crystal, space group, case, method, remark, result
alpha-cristobalite SiO2 (101) surface carrying 4.9 × 10¹⁴ single silanols/cm², -, "band of the rock of CH3 bonded to Hf (the lower in wavenumber of 2 such; one mode per cell) at the reacting site after the step O-H* + HfCp2Me2 → O-Hf(C5H5)2Me* + CH4, 1.6 nm² surface cell", GGA-PBEsol, "not checked against measurements; the product may have lower forms; less sure, as it couples to atoms that were held", I_IR per cell (E ⊥ surface) 6.1 km/mol
polar orthorhombic HfO2, "Pca21, no. 29", "Si–Zr defect pair (Si_Hf–Zr_Hf), charge +1, spin 1/2, about C1 symmetry, nucleus: Zr with 7 O at 2.00 to 2.71 Å, part of the defect, 2.71 Å from the atom with the most spin", HSE, the isotropic part is numerically unsure by about 3 MHz; the electron may be partly the host's own; the isotropic part lacks core polarization, ⁹¹Zr isotropic hyperfine coupling constant 2.36 MHz